Simulation summary

HSE06 on r2SCAN geometries run on amorphous In-Zn oxide (In:Zn = 5:1), O atom (neighbours Zn at 1.94 Å (which has 4 O), Zn at 1.98 Å (4 O), In at 2.21 Å (6 O), In at 2.26 Å (5 O); 2.57 Å from the defect) at interstitial H (charge -1; as H on metal; nearest metals Zn at 1.7 Å, In at 2.0 Å, Zn at 2.5 Å, Zn at 3.2 Å and In at 3.3 Å) (remark: such values missed their lab check; a learned potential made the glass; usually not the lowest form at this charge) finished: oxygen-17 quadrupolar coupling C_Q = -2.01 MHz, quadrupole asymmetry parameter η = 0.34
r2SCAN+rVV10 run on pristine Mo(110), band of the antisymmetric W-F stretch of F bonded to Mo and W (2 modes per cell) at the reacting site after the step WF6 → WF5* + F*, simulation cell of 1.1 nm² (remark: not checked against measurements; the product may have lower forms) finished: surface-normal component of the infrared intensity per cell = 0.3 km/mol